[ωB97M-V without VV10//ωB97X-D3(BJ)] gaseous WHCl4, name: tetrachlorohydridotungsten (remark: not checked against measurements): orientationally averaged static electronic polarizability = 15.7 Å³
[r2SCAN] Mo1 Si2 in I4/mmm, No. 139, Au_Si defect (remark: not checked against measurements; may not be converged with the cell's size): E_sol(Au), μ_Au = E_bulk(Au), μ_Si = E_bulk(Si) = 2.88 eV